- K2CaBr4 (space group C2/m), (100) surface, 6.1 Å film: GAM electron affinity 1.80 eV
- AuLiS2 (space group C2/m, no. 12), (100) surface plane, 10.1 Å thick layer: MS0 electron affinity 5.15 eV
- BeCd2O3 (space group Cmc2_1, no. 36), (110) surface plane, 10.0 Å thick layer: r²SCAN electron affinity 4.87 eV
- Al2AsBP2 (space group P3m1, no. 156), (11-20) surface plane, 7.4 Å thick layer: r²SCAN electron affinity 4.36 eV